DFT results

At the r2SCAN+rVV10 level, W3S2Te2Se2 (space group Imm2) (remark: doubtful: the gap is so narrow that the bands may be inverted) shows an electron effective mass m* of 0.40 m_0.
According to r2SCAN+SOC, a neutral Nb-on-Hf antisite defect (Nb(Hf)) (site 1 of 2) in NbHfN2 (space group P-6m2) (48-atom cell, chemical potentials of the pure elements) (remark: doubtful: it includes the strain energy of another functional's geometry) has a formation energy E_f of 1.0 eV.
According to BEEF-vdW, the (001) surface plane of NiIr2O6 (space group P4_2/mnm) (9.2-Å-thick slab) (remark: doubtful: it includes the strain energy of another functional's geometry) has a surface formation energy of 2.2 J m⁻².
At the HSE06 level, the (111) surface plane of Pt3Yb (space group Pm-3m) (7.0-Å-thick slab) (remark: doubtful: it includes the strain energy of another functional's geometry) shows a surface formation energy of 1.3 J m⁻².